DFT results

When MgScNb2N4 [P2/m] is calculated with r²SCAN, the imaginary part of the dielectric constant due to interband transitions at 3 eV is 8.5 and the imaginary part of the dielectric constant due to interband transitions at 5 eV is 4.1. We ran r2SCAN+rVV10 on Ba2AsBr [R-3m, #166] and found that its hole effective mass m_h* in the (001) plane is 2.4 m_e and its hole effective mass along c is 8.5 m_e. We ran r²SCAN on RuCaPF [P4/nmm, #129] and found that its electric field gradient V_zz at Ca is -0.12 ×10²¹ V/m², its EFG asymmetry parameter η at the Ca site is 0.00, its unsigned quadrupole coupling constant (QCC) of Ca is 0.117 MHz, its highest ν_NQR(Ca) is 0.025 MHz, its electric field gradient V_zz at Ru is 6.31 ×10²¹ V/m² and its EFG asymmetry parameter η at the Ru site is 0.00. When CaGeO3 (calcium metagermanate) [R-3, #148] is calculated with r²SCAN, the C15 is 30.1 GPa. We ran r²SCAN on V2SnCaO8 [C2/m, #12] and found that its average Bader volume of Ca is 12.4 Å^3, its average Bader volume of Sn is 9.8 Å^3, its average Bader volume of V is 7.7 Å^3 and its average Bader volume of O is 16.4 Å^3. We ran r²SCAN on CuRuY2C [P4/mmm, #123] and found that its σ_abs/V for a small spherical nanoparticle in water at λ = 400–700 nm is 19 μm²/μm³ and its σ_abs/V for a small spherical nanoparticle in water at λ = 700–1350 nm is 7.9 μm²/μm³. When Pd7Mg4Si6 [Im-3m, #229] is calculated with r²SCAN, the average Bader volume of Mg is 5.7 Å^3, the average Bader volume of Pd is 19.8 Å^3 and the average Bader volume of Si is 16.6 Å^3. When double perovskite MgCa2TeO6 is calculated with r²SCAN, the C46 is 1.1 GPa. We ran r²SCAN on Sr2Ir4SnSb3 [P-4m2] and found that its electric field gradient V_zz at Sr is 2.23 ×10²¹ V/m², its EFG asymmetry parameter η at the Sr site is 0.38, its unsigned quadrupole coupling constant (QCC) of Sr is 16.4 MHz, its highest ν_NQR(Sr) is 2.70 MHz, its electric field gradient V_zz at Sn is -12.9 ×10²¹ V/m² and its EFG asymmetry parameter η at the Sn site is 0.00. We ran r²SCAN on Be2BaCs2F8 [R-3m, #166] and found that its 5p orbital population per Cs atom (occupied states) is 5.9, its centroid of the occupied Cs 5p PDOS (E_VBM = 0) is -4.18 eV, its 5p orbital population per Ba atom (occupied states) is 5.9, its centroid of the occupied Ba 5p PDOS (E_VBM = 0) is -8.44 eV, its 2p orbital population per F atom (occupied states) is 5.7 and its centroid of the occupied F 2p PDOS (E_VBM = 0) is -1.09 eV. We ran r2SCAN+rVV10 on Ba5RhI5 [C2/m] and found that its plasma frequency is 0.44 eV, its rms electron group velocity at E_F is 1.25 ×10⁵ m/s, its ρλ is 344 ×10⁻¹⁶ Ω m², its ħω_p,min is 0.38 eV, its maximum Drude plasma frequency is 0.50 eV and its resistivity–mean free path product along the best axis is 261 ×10⁻¹⁶ Ω m². We ran r²SCAN on HfCoBC [P4/nmm] and found that its unscreened Drude plasma energy is 3.03 eV, its smallest principal value of unscreened ħω_p is 2.90 eV, its lowest plasmon excitation energy is 9.75 eV, its quasi-static Q_LSPR (−ε_1/ε_2) at 633 nm is 0.05, its solar absorptivity of the opaque material is 46 % and its daylight transmittance of a 10 nm film is 24 %.